Within DFT-HSE06, YbRe₂O₈ [P3̄m1] is found to have a calculated energy gap of 1.07 eV.

MgFeSnF₆ [C2] was studied in DFT-HSE06, where its calculated energy gap equals 3.74 eV.

Within DFT-HSE06, RbTlCu₂Cl₄ [I222] is found to have a calculated energy gap of 4.01 eV.

Within DFT-r2SCAN, Cs₄Rb₂AuO [Cm] is found to have a calculated energy gap of 0.00 eV.

Within DFT-HSE06, CsTmCoS₃ [Cmcm] (remark: 4f levels left out) is found to have a calculated energy gap of 2.49 eV.

Sr₅In₂As [I4/mcm] was studied in DFT-r2SCAN, where its calculated energy gap equals 0.00 eV.

SrRhBi [P2₁/c] was studied in r²SCAN+rVV10, where its calculated energy gap equals 0.00 eV.

Within DFT-HSE06, PbBiVO₅ [P1̄] is found to have a calculated energy gap of 4.00 eV.